Simulation summary

tetragonal CSe2 (carbon diselenide) (P4_2/mnm), started as P41212 by optB88-vdW → average volume per atom 30.1 A^3/atom
hexagonal NaKRbP (P6_3mc) by DFT-LDA → formation energy from the elements -0.38 eV atom⁻¹
monoclinic NpSi2 (neptunium disilicide) (C2/c), +3% biaxial strain in the (010) plane, other dimensions held by PET-OMat-S (machine-learned potential) → E(ε) − E(0) 22.77 meV/atom, mean in-plane stress σ∥ (positive = tensile) 6.071 GPa
monoclinic CoAlNa2O4 (P2/m) by DFT (r2SCAN) → directionally averaged hole effective mass (harmonic mean) 3.773 mₑ
orthorhombic AlFe2Ge (Fmm2) by PET-OMat-S (machine-learned potential) → B0 176 GPa
cubic ordered HfZrMo0.75W0.25Ir (P-43m) by DFT (r2SCAN) → a 6.566 Å, volumetric mass density 13.61 g/cm³, ⟨dNN⟩ 2.840 Å, d_min(Mo–first shell) 2.841 Å, longest Mo–neighbour distance in the first coordination sphere 2.842 Å
trigonal Mo4Ti5 (P-3m1), -1.2% biaxial strain in the (10-10) plane by EAM (force field) → average volume per atom 16.4 A^3/atom
rhombohedral GaRhV3Te8 (R3m) by DFT (PBEsol) → formation energy from the elements -0.34 eV atom⁻¹
half-Heusler MnNiSb, +2.25% biaxial strain in the (001) plane, other dimensions held by DFT (PBEsol) → calculated E_gap 0.00 eV [lab value: unstrained MnNiSb (C1_b half-Heusler, F-43m): band gap = 0 eV (metallic, no gap)]
tetragonal InFe7CN (P4_2/mmc) by MACE-MPA-0 (machine-learned potential) → polycrystalline transverse sound velocity 3.346 km/s, Debye temperature derived from elastic moduli 497.3 K
RaPtCl6 (R-3m), +1.5% biaxial strain in the (0001) plane, other dimensions held by LAK → median energy of optical transitions 7.587 eV
orthorhombic ordered CuIn0.25Ga0.25Al0.5S2 (Amm2) by GLLB-SC → directionally averaged hole effective mass (harmonic mean) 0.536 mₑ